First-principles data

compound, space group, system, method, remark, ionisation energy [eV]
(0 1 0) ZnBeTe₂ surface, Cm, 10.3 Å thick film, HSE06, -, 5.7
(0 0 1) Ca₂BN₂F surface, Pnma, 14.9 Å thick film, OFR2, -, 4.4
(112̄0) CaBaS₂ surface, P6₃/mmc, 6.2 Å thick film, PBEsol, -, 3.8
GeBiSbTe₄, -, free-standing 2D crystal, r²SCAN, -, 5.1
(101̄0) AgScSe₂ surface, P3̄m1, 6.7 Å thick film, MVS, -, 5.9
(0 1 0) double perovskite WNiCa₂O₆ surface, -, 11.0 Å thick film, PBEsol, -, 4.9
(1 0 0) IrGeSe surface, P2₁, 11.2 Å thick film, HSE06, -, 5.1
BiSbTe3, -, "neutral Te vacancy (next to 3 Bi and 3 Sb) in a sheet, 20-atom cell", r²SCAN, doubtful, 4.9
(1 1 0) PbAg₂Br₄ surface, C2/m, 12.7 Å thick film, HSE03, -, 6.8
SrCuInSe3, P21/m, "(010) surface, 4.0 Å film", r2SCAN+D3(BJ)-ATM, -, 5.3
ferberite (iron(II) tungstate), -, "(0 0 1) surface, 4.9 Å thick film", r²SCAN, -, 5.2
Sn₂MgAs₂, -, "(112̄0)-oriented slab, approximately 8 Å thick, indexed in the ordered unit cell, with Zn on the outermost Sn sites", HSE06, -, 5.0